Calculated properties

* gas-phase dissociation Cu(acac)(NCMe) → Cu(NCMe) + acac, NCMe: acetonitrile, acac: acetylacetonato: r2SCAN-D4//ωB97X-D3(BJ) (remark: not checked against measurements) 0 K bond dissociation energy 4.28 eV
* removal of one chlorine atom from an isolated SiCl3(OSiH3) molecule to leave SiCl2(OSiH3): PBE0-D3(BJ)//ωB97X-D3(BJ) (remark: not checked against measurements) 0 K bond dissociation energy 4.70 eV
* gas-phase dissociation BH2(SMe) → BH(SMe) + H: r2SCAN-D4//ωB97X-D3(BJ) (remark: not checked against measurements) 0 K bond dissociation energy 4.18 eV
* removal of one chlorine atom from an isolated ZnCl2(NH3) molecule to leave ZnCl(NH3): B2GP-PLYP-D3(BJ)//ωB97X-D3(BJ) (remark: not checked against measurements) 0 K bond dissociation energy 4.60 eV
* gas-phase dissociation LaMe2(OH) → LaMe2 + OH: PBE0-D3(BJ)//ωB97X-D3(BJ) (remark: not checked against measurements) 0 K bond dissociation energy 5.12 eV
* gas-phase dissociation GaMe(iBu) → GaMe + iBu: B2GP-PLYP-D3(BJ)//ωB97X-D3(BJ) (remark: not checked against measurements) 0 K bond dissociation energy 1.30 eV
* removal of one oxygen atom from an isolated LaOCl molecule to leave LaCl: PBE0-D3(BJ)//ωB97X-D3(BJ) (remark: not checked against measurements; a ground state's spin is unsure) 0 K bond dissociation energy 7.47 eV
* gas-phase dissociation TiCl4(NCMe) → TiCl4 + MeCN, NCMe: acetonitrile: B2GP-PLYP-D3(BJ)//ωB97X-D3(BJ) (remark: not checked against measurements) 0 K bond dissociation energy 0.42 eV
* removal of one iodine atom from an isolated CFBr2I molecule to leave CFBr2: r2SCAN-D4//ωB97X-D3(BJ) (remark: not checked against measurements) 0 K bond dissociation energy 1.69 eV
* InF → In + F (gas phase): CCSD(T)//ωB97X-D3(BJ) (remark: not checked against measurements) 0 K bond dissociation energy 5.37 eV
* unimolecular gas-phase decomposition of Ru(CO)(PH3) to Ru(PH3) + CO: ωB97M-V//ωB97X-D3(BJ) (remark: not checked against measurements; a ground state's spin is unsure; a species has a lower, rearranged form) 0 K bond dissociation energy 1.87 eV
* unimolecular gas-phase decomposition of InCl2(AsH3) to InCl2 + AsH3: r2SCAN-D4//ωB97X-D3(BJ) (remark: not checked against measurements) 0 K bond dissociation energy 0.37 eV